* GeSi2O6 in C2, +3% shear strain between [010] and [100]: rigid-ion Morse (force field) lowest optical phonon at the zone centre (negative if imaginary) 137.6 cm⁻¹
* ordered Si0.5Sn0.5 in P63mc, hexagonal, under uniaxial strain of +1% in the [1-100] direction: GFN1-xTB (tight binding) lowest optical phonon at the zone centre (negative if imaginary) 24.62 cm⁻¹
* NbSi5C6 in P3m1, trigonal: PET-OMat-S (machine-learned potential) lowest optical phonon at the zone centre (negative if imaginary) 80.38 cm⁻¹
* WMoS3Se in P3m1, trigonal, (0001) biaxial strain, ε_∥ = +1%, ε_⊥ = 0: PBE+D3(BJ) lowest optical phonon at the zone centre (negative if imaginary) 29.76 cm⁻¹